{"formula": "NbW3Se7S", "sg": "Pm", "xc": "PET-OMAD-S (machine-learned potential)", "remark": "doubtful: it includes the strain energy of another functional's geometry", "formation energy referenced to the Pm phases of NbW3Se8 and NbW3S8 [meV atom⁻¹]": 7.728}
{"formula": "NbW3Se2S6", "sg": "No. 6", "xc": "r2SCAN+D3(BJ)", "remark": "doubtful: the cell and its end members may not have kept one structure", "formation energy referenced to the Pm phases of NbW3Se8 and NbW3S8 [meV atom⁻¹]": -7.820}